DFT results

HfZrPtTeS$_5$ (Cm)
functional: BLYP
remark: doubtful: it includes the strain energy of another functional's geometry
energy of mixing from HfZrPtS6 and HfZrPtTe6 in the Cm structure: 2.081 meV/atom

HfZrPtTe$_5$S (Cm)
functional: vdW-DF-cx
remark: doubtful: it includes the strain energy of another functional's geometry
energy of mixing from HfZrPtS6 and HfZrPtTe6 in the Cm structure: 35.87 meV/atom